Computed values

DFT (r2SCAN) gives Fe₁₁Si₅ (Pm-3m) a theoretical band gap of 0.00 eV.

hybrid DFT (HSE06) gives CrSnSbO6 (P42nm) a theoretical band gap of 3.56 eV.